MACE-MPA-0 (machine-learned potential) gives Be2HfCo (space group Fm-3m) a frequency of the lowest Γ-point optical mode (negative values denote imaginary frequencies) of 131.6 cm-1.